Simulation summary

Q: What does LAK on r²SCAN geometries give for an O atom (bonded to 1 In, 2 Ga and 1 Zn at 1.87 to 2.36 Å) in InGaZnO$_4$ in a low-density amorphous state at 5.53 g/cm³ (defect-free, melt-quenched sample 8) (remark: such values missed their lab check; a learned potential made the glass)?
A: The ¹⁷O C_Q is -1.11 MHz.